{"compound": "initially adsorbate-free monoclinic ZrO2(001) (restructured, HCl uptake of 8.4 molecules nm⁻²)", "system": "surface unit cell of 1.07 nm²", "method": "r2SCAN+rVV10", "remark": "a rebuilt layer, which a real surface needn't reach; from a provisional projection", "mean Cl-Zr ICOHP (added Cl bonded to 1 Zr) [eV]": -4.36, "mean Cl-Zr bond order ICOBI (added Cl bonded to 1 Zr)": 0.78}